First-principles data

Crystal	Case	Theory	Remark	Result
hydroxylated monoclinic HfO2(-111) surface with 2.3 terminal and 2.3 bridging OH groups per nm²	reaction MoCl5 → MoCl4* + Cl*, A = 1.31 nm² per cell	HSE06-D3(BJ)//r²SCAN+rVV10	not checked against measurements; other bonds change too	energy change of reaction from isolated reactants to adsorbed products -4.18 eV
clean TiN (100) facet	reaction Ru(tmm)(CO)3 → Ru(tmm)(CO)2* + CO* (Ru(tmm)(CO)3 = tricarbonyl(trimethylenemethane)ruthenium) at a full inhibitor layer of 1,3-diisopropylimidazol-2-ylidene (bound by IiPr → C9H15N2* + ½ H2; 1.7 per nm²), A = 1.78 nm² per cell	optB88-vdW//r²SCAN+rVV10	not checked against measurements; its electronic state is in doubt	energy change of reaction from isolated reactants to adsorbed products -0.20 eV
methylated amorphous SiO2 (a model of SiOCH), with 2.8 Si-CH3 and 1.4 OH per nm², carrying the product of O-H* + Mo(PhEt)2 → O-Mo(PhEt)(PhEt·H)*	reaction Mo(PhEt)(PhEt·H)* + H2 → Mo(PhEt·H)(H2)* + PhEt (with the co-reactant's H-H bond parted), A = 1.45 nm² per cell	r²SCAN+rVV10	not checked against measurements; one patch of a glass that a learned potential made; the precursor's own reaction is doubtful; the slab may have a lower form	energy change of reaction from isolated reactants to adsorbed products 0.03 eV; overall reaction energy, separated reactants to separated products 0.56 eV; energy cost of desorbing the volatile by-product 0.53 eV